Within PET-OMAD-S (machine-learned potential), orthorhombic CuAg7 (Pmmm) (remark: without LO-TO splitting) is found to have a highest phonon wavenumber at q = 0 (without LO–TO splitting) of 197 1/cm.